DFT results

formula; system; theory; remark; min. d(Hf–Ta), adsorbate Hf to surface Ta [Å]; min. d(Cl–Ta), adsorbate Cl to surface Ta [Å]; largest change in d(Hf–Cl) from the free to the adsorbed molecule [Å]
HfCl4 on clean Ta-terminated θ-TaN(0001); intact molecule, surface coverage 1.12 nm^-2; r2SCAN+rVV10; "partly dissociated, with a bond stretched by over 18%; the surface is metastable, as it has a lower form; at best metastable, as a reacted form is lower in r2SCAN+rVV10"; 2.83; 2.56; 0.528